TiO$_{2}$ anatase, film with 0% equibiaxial strain in the (101) plane, I41/amd symmetry, axes labeled as in undistorted anatase / DFT-PBEsol (remark: the same calculation in PBEsol on the r2SCAN+rVV10 structure missed its lab check) / optical relative permittivity parallel to a 6.86 / ε$_{∞}$ (E ∥ b) 6.86 / high-frequency relative permittivity parallel to the c axis 6.28
anatase TiO2 with 2 Ga for Ti and 2 Ta for Ti in 8 formula units, lowest arrangement found, stress-free, space group C2/m, the ideal anatase cell's axes a ≤ b / PBEsol on r2SCAN+rVV10 geometries (remark: this method missed its lab check) / optical relative permittivity parallel to a 5.72 / ε$_{∞}$ (E ∥ b) 5.57 / high-frequency relative permittivity parallel to the c axis 5.28